Computed values

We ran SCAN on YB6 (Pm-3m) and found that its E_form is -0.4 eV atom⁻¹.
When LuC2 (I4/mmm) is measured, the formation enthalpy is -117 kJ/mol (298 K). We ran vdW-DF3-opt2 on CaC2-type LuC2 and found that its E_form is -0.2 eV atom⁻¹.
When n = 2 Ruddlesden–Popper Sr3Ti2O7 is calculated with DFT (r2SCAN), the E_form is -3.4 eV atom⁻¹.
We ran DFT (r2SCAN) on Heusler Ni2TaAl and found that its E_form is -0.5 eV atom⁻¹.
We ran DFT-PBEsol on Na2In2GeSe6 (Cc, #9) and found that its E_form is -0.7 eV atom⁻¹.
We ran revPBE+D3 on kotoite (Mg3(BO3)2) and found that its E_form is -2.6 eV atom⁻¹.
We ran r2SCANh on Th2Se5 (Pbcn) and found that its E_form is -1.8 eV atom⁻¹.
We ran r2SCANh on CsSnI3 (Pnma, #62) (remark: it relaxed far from the starting structure) and found that its E_form is -1.1 eV atom⁻¹.